Simulation summary

CCSD(T)//ωB97X-D3(BJ) run on gas-phase electron-impact dissociative ionization Al(CF3) + e⁻ → CF3⁺ + Al + 2e⁻ (remark: not checked against measurements) finished: thermochemical reaction threshold ΔE(0 K) = 12.13 eV
rev-vdW-DF2//r2SCAN+rVV10 run on GaN(0001) with 75% of the surface Ga atoms terminated by OH and 25% by H2O, after replacement of 2.9 OH/nm² with Cl, reaction OH(surface) + HCl(g) → Cl(surface) + H2O(g), 1.05 nm² cell (remark: not checked against measurements; the polar slab has an unscreened field; the starting surface has a lower form) finished: average reaction energy from zero to this coverage = -0.53 eV, average reaction energy from 1.0 per nm² to this coverage = -0.49 eV
r²SCAN run on am-InGaZnO4, In atom (bonded to 6 O; 3.13 Å from the defect) at an O vacancy holding two H (charge 0; as two H on metals; the missing O was bonded to 2 Ga and 1 Zn; nearest metals Ga at 1.7 Å, Ga at 1.9 Å, Zn at 2.0 Å, Zn at 3.8 Å and In at 3.9 Å) (remark: not checked against measurements; a learned potential made the glass; with the core hole its sign may differ) finished: initial-state In 1s core-level binding energy shift relative to the In average in the defect-free film = -0.08 eV, In 1s binding energy shift in the initial-state approximation, relative to the same atom without the defect = 0.08 eV
HSE06 on r2SCAN+rVV10 geometries run on a free-standing (100) film of 6 cation layers cut from antipolar orthorhombic (Pbca) ZrO2, indexed on a 10.1 × 5.3 × 5.1 Å cell, with 2 HF taken up on each face per 27 Å² cell (remark: not checked against measurements; sensitive to the arrangement of H; the k-mesh can miss a band edge) finished: average bulk-based EA of the two surfaces = 3.40 eV
HSE run on wurtzite AlN (P63mc), Ti on Al's site (remark: this method missed its lab check on levels) finished: emission FWHM at 300 K for hole capture in charge state 0 = 0.65 eV
HSE06 on r2SCAN+rVV10 geometries run on zinc blende Al0.83Sc0.17N doped with 16.7% La on the cation sites, stress-free, one quasi-random Al32Sc8La8N48 cell (remark: not checked against measurements) finished: VBM position with the wurtzite VBM as zero, anion-aligned = -0.03 eV, CBO with respect to the wurtzite phase (anion-aligned, positive if higher than in wurtzite) = -0.11 eV
GGA-PBEsol run on Pca21-phase Hf0.5Zr0.5O2 with yttrium on 6.25% of its cation sites, 1.56% of its O sites vacant to compensate and a further 3.12% vacant without compensation, stress-free, one quasi-random Hf15Zr15Y2O61 cell, uniform polarization reversal with the polar and spacer layers swapping roles (remark: the same calculation in r2SCAN+rVV10 missed its lab check; the saddle didn't fully converge; an electronic state is unsure; real films switch at far lower fields) finished: intrinsic coercive field from the maximum slope of the switching path, forward = 9.4 MV/cm, intrinsic coercive field from the maximum slope of the switching path, backward = 8.1 MV/cm
r2SCAN+rVV10 run on GeS2 in non-crystalline form, reaction Ge-S + HF → Ge-F + H-S of one molecule with one Ge-S bond, at one 2.25 Å bond picked for a low transition state, with the attacked Ge bonded to 4 S, and the leaving S to 2 Ge at an angle of 104° to the bond (remark: barely checked against measurements; a learned potential made the glass; other bonds change too; probably about 0.2 eV too low, to judge by coupled cluster on molecules; the highest of 2 saddles; includes a lasting rearrangement of the glass; a higher saddle may lie on the way) finished: transition-state energy relative to the gas-phase molecule and pristine glass = 0.00 eV
transition-state theory on optB88-vdW//r2SCAN+rVV10 run on bare W(110), isopropoxodimethylaluminium adsorbed on a full inhibitor layer of acetylacetone (enol) (bound by Hacac → C5H7O2* + ½ H2; 2.7 per nm²), less one molecule per cell,, 1.48 nm² cell (remark: not checked against measurements; with estimated vibrations) finished: Arrhenius desorption activation energy of the intact molecule at 250 °C = 2.20 eV, log10(k_des/s⁻¹) for molecular desorption at 150 °C = -6.4, log10(k_des/s⁻¹) for molecular desorption at 250 °C = -1.3, log10(k_des/s⁻¹) for molecular desorption at 350 °C = 2.1
r²SCAN run on wurtzite zinc(II) oxide, Sn_{Zn} center, in its lowest form at each charge (remark: not checked against measurements) finished: lowest principal value of the elastic dipole tensor for q = +2, EF = E_VBM (positive = expansive) = 9.8 eV, median eigenvalue of Pij for q = +2 and EF = Ev (positive = lattice expansion) = 13.4 eV, largest principal value of the elastic dipole tensor in charge state +2 with the Fermi level at the VBM (positive for lattice expansion) = 13.4 eV
r²SCAN run on InP (indium(III) phosphide) (F-43m), under a constant hydrostatic pressure of 4 GPa, in tension along [111], other stresses relaxed, stress and strain counted from the hydrostatic state (remark: past the first instability in r2SCAN) finished: true stress σ at a tensile strain of 17.5% = 17.1 GPa, true stress σ at a tensile strain of 20% = 17.6 GPa, true stress σ at a tensile strain of 22.5% = 17.2 GPa
r2SCAN on r2SCAN+rVV10 geometries run on bare h-La2O3(0001), adsorbed product of the step Hf(NMe2)4 → Hf(NMe2)3* + NMe2*, coverage 0.83 per nm² (remark: the product may have lower forms) finished: ΔVL on adsorption with respect to the adsorbate-free substrate = 0.27 eV